1. InGaZnO₄ in the amorphous phase, O atom (bonded to 1 In and 2 Ga; 3.38 Å from the defect) at an O vacancy (charge 0; the missing O was bonded to 1 In, 1 Ga and 1 Zn; nearest metals In at 1.6 Å, Ga at 1.6 Å, Zn at 2.7 Å, Zn at 3.1 Å and Ga at 3.4 Å): r²SCAN (remark: not checked against measurements; a learned potential made the glass; with the core hole its sign may differ) initial-state chemical shift of the O 1s binding energy from its mean in the defect-free film -0.47 eV, initial-state chemical shift of the O 1s XPS binding energy from the same atom's defect-free value -0.12 eV